First-principles data

aluminum (space group Fm-3m), cleavage through a sheet of Co on Al sites in the (111) plane, Co areal density 3.63 nm⁻², i.e. 1 per 4 in-plane primitive cells, uncharged cell, interlayer spacing 2.30 Å at the cut
functional: r2SCAN+rVV10 on r2SCAN geometries
remark: not checked against measurements
ideal work of separation to form two relaxed surfaces: 2.37 J/m²

bismuth (space group R-3m), cleavage on the (01-12) plane, structure type A7, atomic plane spacing at the cut: 3.07 Å
functional: RPBE on rescaled r2SCAN geometries
remark: not checked against measurements; may depend on the slab's thickness
Griffith work of fracture after relaxation in a 1×1 in-plane cell (both fracture surfaces together): 0.337 J/m²

copper (space group Fm-3m), cleavage through a sheet of Se on Cu sites in the (111) plane, Se areal density 4.52 nm⁻², i.e. 1 per 4 in-plane primitive cells, uncharged cell, interlayer spacing 2.06 Å at the cut
functional: r²SCAN
remark: not checked against measurements
ideal work of separation to form two relaxed surfaces: 1.734 J/m²

cobalt (space group P6_3/mmc), cleavage on the (0001) plane, fracture between adjacent planes of atoms initially 1.98 Å apart
functional: RPBE on rescaled PBEsol geometries
remark: not checked against measurements
Griffith work of fracture after relaxation in a 1×1 in-plane cell (both fracture surfaces together): 3.78 J/m²
ideal work of separation W_sep to create two unrelaxed surfaces: 3.86 J/m²
ideal cleavage strength (rigid separation, estimated at the opening where the PBEsol stress peaks): 28.7 GPa

gold (space group Fm-3m), cleavage on the (100) plane, fracture between adjacent planes of atoms initially 2.06 Å apart
functional: RPBE on rescaled r2SCAN geometries
remark: not checked against measurements
Griffith work of fracture after relaxation in a 1×1 in-plane cell (both fracture surfaces together): 1.327 J/m²
ideal work of separation W_sep to create two unrelaxed surfaces: 1.332 J/m²
maximum traction under rigid separation (estimated at the r2SCAN peak-traction opening): 11.2 GPa

tantalum nitride (space group P-6m2), cleavage on the (11-22) plane, structure type WC, layer spacing d = 1.03 Å at the cleavage plane, two Ta–N-terminated surfaces
functional: RPBE on rescaled r2SCAN geometries
remark: not checked against measurements
Griffith work of fracture after relaxation in a 1×1 in-plane cell (both fracture surfaces together): 5.57 J/m²
ideal work of separation W_sep to create two unrelaxed surfaces: 6.28 J/m²
maximum traction under rigid separation (estimated at the r2SCAN peak-traction opening): 52.4 GPa

aluminum oxide (space group R-3c), cleavage on the (11-20) plane, corundum lattice, split between atomic layers spaced by 0.54 Å, exposing oxygen on each side
functional: r2SCAN+rVV10 on r2SCAN geometries
remark: not checked against measurements
Griffith work of fracture after relaxation in a 1×1 in-plane cell (both fracture surfaces together): 5.06 J/m²
ideal work of separation W_sep to create two unrelaxed surfaces: 6.54 J/m²
maximum traction under rigid separation (estimated at the r2SCAN peak-traction opening): 50.9 GPa

HfSi2 (space group Cmcm), cleavage on the (001) plane, C49 structure, axes c < a < b, cut between atomic planes 1.82 Å apart, with Hf and Si outermost on both sides
functional: PBEsol on rescaled r2SCAN geometries
remark: not checked against measurements
Griffith work of fracture after relaxation in a 1×1 in-plane cell (both fracture surfaces together): 3.35 J/m²
ideal work of separation W_sep to create two unrelaxed surfaces: 3.66 J/m²
maximum traction under rigid separation (estimated at the r2SCAN peak-traction opening): 31.2 GPa

titanium disilicide (space group Fddd), cleavage on the (010) plane, C54, lattice parameters b < a < c, interplanar spacing at the cut 1.20 Å, Ti and Si in the top layer of each surface
functional: PBEsol on rescaled r2SCAN geometries
remark: not checked against measurements
Griffith work of fracture after relaxation in a 1×1 in-plane cell (both fracture surfaces together): 4.74 J/m²
ideal work of separation W_sep to create two unrelaxed surfaces: 4.93 J/m²
maximum traction under rigid separation (estimated at the r2SCAN peak-traction opening): 33.9 GPa

ruthenium (space group Fm-3m), cleavage on the (110) plane, fracture between adjacent planes of atoms initially 1.34 Å apart
functional: PBEsol on rescaled r2SCAN geometries
remark: not checked against measurements
Griffith work of fracture after relaxation in a 1×1 in-plane cell (both fracture surfaces together): 6.54 J/m²
ideal work of separation W_sep to create two unrelaxed surfaces: 7.04 J/m²
maximum traction under rigid separation (estimated at the r2SCAN peak-traction opening): 41.3 GPa

niobium monocarbide (space group Fm-3m), cleavage on the (211) plane, a cut that shares one atomic plane's atoms between the two sides, with C outermost on one side and Nb on the other
functional: r²SCAN
remark: not checked against measurements; may depend on the slab's thickness; r2SCAN probably overstates the clean faces' magnetism
Griffith work of fracture after relaxation in a 1×1 in-plane cell (both fracture surfaces together): 5.75 J/m²

sodium chloride (space group Fm-3m), cleavage on the (211) plane, interlayer spacing 1.14 Å at the cut, mixed Na/Cl termination on both faces
functional: r2SCAN+rVV10 on r2SCAN geometries
remark: not checked against measurements
Griffith work of fracture after relaxation in a 1×1 in-plane cell (both fracture surfaces together): 1.265 J/m²
ideal work of separation W_sep to create two unrelaxed surfaces: 1.693 J/m²
maximum traction under rigid separation (estimated at the r2SCAN peak-traction opening): 6.67 GPa